## Ge3 La6 S2 Se1 (space group C2/m)
r²SCAN+rVV10 results
interband ε2 at 0.5 eV: 21
interband ε2 at 0.75 eV: 17
interband ε2 at 1 eV: 14
interband ε2 at 1.25 eV: 12
interband ε2 at 1.5 eV: 12
interband ε2 at 2 eV: 7.8

## Ir3 Zn2 (space group R3̄m)
r²SCAN results
interband ε2 at 3 eV: 17
interband ε2 at 5 eV: 6.8

## Pt5PbSi (space group P4/mmm)
r²SCAN results
interband ε2 at 0.5 eV: 14
interband ε2 at 0.75 eV: 18
interband ε2 at 1 eV: 23
interband ε2 at 1.25 eV: 61
interband ε2 at 1.5 eV: 42
interband ε2 at 2 eV: 36

## Pd4AgAl (space group P4/mmm)
r²SCAN results
interband ε2 at 0.5 eV: 41
interband ε2 at 0.75 eV: 30
interband ε2 at 1 eV: 23
interband ε2 at 1.25 eV: 18
interband ε2 at 1.5 eV: 15
interband ε2 at 2 eV: 14

## Nb1 Ni1 P1 Ta1 (space group P2₁/m)
r²SCAN results
interband ε2 at 0.5 eV: 47
interband ε2 at 0.75 eV: 33
interband ε2 at 1 eV: 28
interband ε2 at 1.25 eV: 28
interband ε2 at 1.5 eV: 29
interband ε2 at 2 eV: 23

## Cu1 Ga2 Hf2 (space group C2/m)
r²SCAN results
interband ε2 at 0.5 eV: 39
interband ε2 at 0.75 eV: 42
interband ε2 at 1 eV: 39
interband ε2 at 1.25 eV: 30
interband ε2 at 1.5 eV: 23
interband ε2 at 2 eV: 15

## Ir1 Rh1 Sn1 Zr1 (space group I4̄m2)
r²SCAN results
interband ε2 at 3 eV: 19
interband ε2 at 5 eV: 14

## Au1 Ba1 Ga2 Zn1 (space group I4̄m2)
r²SCAN results
interband ε2 at 3 eV: 9.4
interband ε2 at 5 eV: 6.0

## Pu1 Rb2 Se6 U1 (space group Fm3̄m)
r²SCAN+rVV10 results
interband ε2 at 0.5 eV: 13
interband ε2 at 0.75 eV: 6.3
interband ε2 at 1 eV: 5.1
interband ε2 at 1.25 eV: 6.3
interband ε2 at 1.5 eV: 7.8
interband ε2 at 2 eV: 3.6

## Au3 Mg1 Sc2 (space group P4/mmm)
r²SCAN results
interband ε2 at 0.5 eV: 77
interband ε2 at 0.75 eV: 37
interband ε2 at 1 eV: 23
interband ε2 at 1.25 eV: 13
interband ε2 at 1.5 eV: 13
interband ε2 at 2 eV: 11

## Ca1 Ge2 La1 Pt1 (space group C2/m)
r²SCAN results
interband ε2 at 0.5 eV: 38
interband ε2 at 0.75 eV: 25
interband ε2 at 1 eV: 19
interband ε2 at 1.25 eV: 16
interband ε2 at 1.5 eV: 16
interband ε2 at 2 eV: 13

## Mo1 Pd9 Zn2 (space group P4/mmm)
r²SCAN results
interband ε2 at 3 eV: 17
interband ε2 at 5 eV: 5.7

## Ca4 N2 Sn3 Sr3 (space group Cmmm)
r²SCAN results
interband ε2 at 3 eV: 10
interband ε2 at 5 eV: 5.8

## Ca2 Rh2 Si1 (space group C2/c)
r²SCAN results
interband ε2 at 3 eV: 10
interband ε2 at 5 eV: 5.1

## La3 S2 Sb1 (space group Immm)
r²SCAN+rVV10 results
interband ε2 at 0.5 eV: 13
interband ε2 at 0.75 eV: 4.8
interband ε2 at 1 eV: 2.3
interband ε2 at 1.25 eV: 1.6
interband ε2 at 1.5 eV: 1.4
interband ε2 at 2 eV: 3.7

## Ag1 Ga1 Mg1 Pd1 (space group F4̄3m)
r²SCAN results
interband ε2 at 0.5 eV: 32
interband ε2 at 0.75 eV: 9.5
interband ε2 at 1 eV: 3.6
interband ε2 at 1.25 eV: 2.0
interband ε2 at 1.5 eV: 1.3
interband ε2 at 2 eV: 0.52

## Ir1 Pd5 Zr6 (space group Immm)
r²SCAN results
interband ε2 at 3 eV: 7.2
interband ε2 at 5 eV: 12

## Al5 Pb1 Ra5 (space group P6̄m2)
r²SCAN results
interband ε2 at 0.5 eV: 14
interband ε2 at 0.75 eV: 20
interband ε2 at 1 eV: 18
interband ε2 at 1.25 eV: 22
interband ε2 at 1.5 eV: 28
interband ε2 at 2 eV: 23

## Al1 Zr3 (space group P6₃/mmc)
r²SCAN results
interband ε2 at 3 eV: 18
interband ε2 at 5 eV: 6.5

## Ca2GaSi (space group P21/m)
r²SCAN results
interband ε2 at 0.5 eV: 3.5
interband ε2 at 0.75 eV: 4.0
interband ε2 at 1 eV: 7.5
interband ε2 at 1.25 eV: 9.0
interband ε2 at 1.5 eV: 12
interband ε2 at 2 eV: 17

## Ga1 Pt1 Ti6 (space group Pm3̄)
r²SCAN results
interband ε2 at 0.5 eV: 75
interband ε2 at 0.75 eV: 59
interband ε2 at 1 eV: 51
interband ε2 at 1.25 eV: 44
interband ε2 at 1.5 eV: 45
interband ε2 at 2 eV: 18

## Au3 Cu2 In1 (space group Cmmm)
r²SCAN results
interband ε2 at 3 eV: 7.9
interband ε2 at 5 eV: 4.9

## Pt2 Sb1 Y5 (space group I4/mcm)
r²SCAN results
interband ε2 at 0.5 eV: 66
interband ε2 at 0.75 eV: 43
interband ε2 at 1 eV: 33
interband ε2 at 1.25 eV: 25
interband ε2 at 1.5 eV: 23
interband ε2 at 2 eV: 12

## YRh2Ir (space group R-3m)
r²SCAN results
interband ε2 at 0.5 eV: 103
interband ε2 at 0.75 eV: 77
interband ε2 at 1 eV: 56
interband ε2 at 1.25 eV: 49
interband ε2 at 1.5 eV: 47
interband ε2 at 2 eV: 25

## ZrSi2-type LuGe₂
r²SCAN results
interband ε2 at 0.5 eV: 68
interband ε2 at 0.75 eV: 42
interband ε2 at 1 eV: 23
interband ε2 at 1.25 eV: 23
interband ε2 at 1.5 eV: 23
interband ε2 at 2 eV: 14

## Hf1 Mo14 Ta1 (space group Cmmm)
r²SCAN results
interband ε2 at 3 eV: 23
interband ε2 at 5 eV: 17

## Ge3 La2 Rh4 Zr1 (space group P4̄m2)
r²SCAN results
interband ε2 at 3 eV: 17
interband ε2 at 5 eV: 9.0

## Co1 Mg2 Si2 (space group C2/m)
r²SCAN results
interband ε2 at 3 eV: 16
interband ε2 at 5 eV: 9.2

## Dy1 Ge1 Rh1 (space group Pnma)
r²SCAN results
interband ε2 at 0.5 eV: 36
interband ε2 at 0.75 eV: 34
interband ε2 at 1 eV: 31
interband ε2 at 1.25 eV: 23
interband ε2 at 1.5 eV: 18
interband ε2 at 2 eV: 15

## S2 Sn1 Ti1 (space group P6₃/mmc)
r²SCAN results
interband ε2 at 3 eV: 8.5
interband ε2 at 5 eV: 10

## Al5 Cr1 Rh1 (space group P4/mmm)
r²SCAN results
interband ε2 at 0.5 eV: 25
interband ε2 at 0.75 eV: 32
interband ε2 at 1 eV: 25
interband ε2 at 1.25 eV: 21
interband ε2 at 1.5 eV: 23
interband ε2 at 2 eV: 20

## Rh1 Sr1 Zn1 (space group Pnma)
r²SCAN results
interband ε2 at 3 eV: 10
interband ε2 at 5 eV: 4.1